DFT results

germanium carbide (P63/mmc) by DFT (LDA) → ΔE_f 0.88 eV atom⁻¹
rutile titanium dioxide (P42/mnm), (100) biaxial strain, ε = +1.5% by PET-MAD-S 1.6 (machine-learned potential) → E_strained − E_unstrained 4.666 meV per atom, mean in-plane normal stress in the tension-positive convention 4.780 GPa
HfCrN2 (P-6) by SevenNet-l3i5 (machine-learned potential) → bulk modulus K 207 GPa
cobalt aluminide (P-6m2) by rSCAN → calculated band gap 0.00 eV [experiment: CoAl (Pm-3m): band gap 0 eV (metallic, no gap)]
Hf2CO (R-3m) by TPSS → electronic density of states near the Fermi level (within about 0.2 eV) 0.258 states/eV per atom, ⟨v_F⟩ 7.320 10⁵ m/s
ZrPtGe2 (Pmc21), on the lattice of ZrNiGe2 by DFT (PBEsol) → average nearest-neighbor distance 2.546 Å, mean distance between the platinum site and the 6 closest atoms 2.544 Å
K2NiF4-type strontium orthostannate (I4/mmm), (001) biaxial strain, ε = +1% by DFT (r2SCAN) → a 4.103 Å, unit cell dimension c 12.58 Å, D_calc 5.613 g/cm³, average nearest-neighbor distance 2.153 Å, minimum distance from O to its nearest neighbors 2.052 Å, longest O–neighbour distance in the first coordination sphere 2.056 Å [experiment: unstrained Sr2SnO4 (K2MgF4 type, I4/mmm): a = 4.037, c = 12.53 Å]
NbWC (P3m1) by DFT (r2SCAN) → electronic density of states near the Fermi level (within about 0.2 eV) 0.344 states/eV per atom, ⟨v_F⟩ 6.649 10⁵ m/s